First-principles data

Al1 Cr1 Rh1 Ti1 in F-43m, No. 216 was studied in r2SCAN meta-GGA, where its λ at the reflectance dip equals 420 nm and its R at the reflectance dip equals 49 %.

Mg2TaIr3 in Cmmm was studied in r2SCAN meta-GGA, where its density of states at the Fermi energy including spin-orbit interaction equals 0.17 per eV per atom and its cohesive energy with SOC equals 5.65 eV per atom.

Al1 Pt3 Ti2 in Cmmm, No. 65 was studied in r2SCAN meta-GGA, where its volume per atom equals 15.1 Å^3/atom.

B6 O16 Pb3 Si2 in P-1, No. 2 was studied in r2SCAN meta-GGA, where its Vzz at the Si nucleus equals -1.34 ×10²¹ V/m² and its EFG asymmetry (Si) equals 0.94.

Cr1 K2 N4 P1 in I-4, No. 82 was studied in r2SCAN meta-GGA, where its mean Bader effective charge QB of K equals 0.82 e, its mean Bader effective charge QB of Cr equals 1.82 e, its mean Bader effective charge QB of P equals 3.58 e and its mean Bader effective charge QB of N equals -1.76 e.

BaCeNiS3 in Cmcm was studied in r2SCAN meta-GGA, where its on-site magnetic moment m_Ce equals 0.49 μB and its on-site magnetic moment m_Ni equals -0.47 μB.

Within r2SCAN meta-GGA, Ir1 V1 in Cmcm, No. 63 is found to have a nearest-neighbour spacing d(V–V) of 2.47 Å and a distance between the nearest vanadium and iridium atoms of 2.54 Å.

Within HSE06 hybrid DFT, Ag1 F11 Na1 Zr2 in P-1, No. 2 is found to have a calculated VBM–CBM gap of 3.09 eV.

Within r²SCAN+U, Ce1 I6 In2 Na1 in R3, No. 146 is found to have a ΔE_hull of 31 meV/atom and a theoretical density of 4.25 g/cm3.

Within HSE06 hybrid DFT, F2 K9 O32 Si12 Y3 in P-1, No. 2 is found to have a calculated VBM–CBM gap of 6.48 eV.

CuAsO4 in C2/m was studied in r²SCAN+rVV10, where its in-plane electron effective mass equals 2.5 m_e, its conduction-band density-of-states effective mass equals 5.9 m_e, its NC (300 K) equals 3.6e+20 cm^-3, its spacing of the two lowest CBs equals 4.45 eV, its mh* equals 3.1 m_e and its in-plane hole effective mass equals 2.8 m_e.

Within r2SCAN meta-GGA, H1 In2 Pd6 in Fm-3m, No. 225 is found to have an average Bader volume of Pd of 16.2 Å^3, an average Bader volume of In of 14.8 Å^3 and an average Bader volume of H of 2.9 Å^3.

Within r2SCAN meta-GGA, Cu1 Ge4 Ni3 Sr2 in P-4m2, No. 115 is found to have a ρ × λ (worst axis) of 25.0 ×10⁻¹⁶ Ω m².

Within r²SCAN + spin-orbit coupling, O6 Sb1 Sn1 Tl1 in P42nm, No. 102 is found to have a r2SCAN-calculated gap including spin-orbit effects of 0.72 eV.

Within r²SCAN+U, Ba4 Fe1 O12 Re2 in C2/m, No. 12 is found to have a Curie-Weiss temperature θCW of -32 K.

Within r²SCAN+rVV10, Br8 Ca2 Na1 Sc1 in P2/m, No. 10 is found to have an effective mass mn* for electrons 16° away from [10−1] of 7.6 m_e, an effective mass mn* for electrons 19° away from [101] of 9.2 m_e and an effective mass of electrons along the crystallographic b axis of 40 m_e.